Calculated properties

With rev-vdW-DF2, we obtain for the (100) surface plane of Al4CuRu (P4/nbm) (thickness t = 11.9 Å) (remark: doubtful) a density of states within about 0.2 eV of the Fermi level of 0.412 states/eV per atom.

Calculations on the (110) surface plane of Cr4W3V (P4/mmm) (thickness t = 6.3 Å) with HSEsol yield a density of states within about 0.2 eV of the Fermi level of 0.729 states/eV per atom.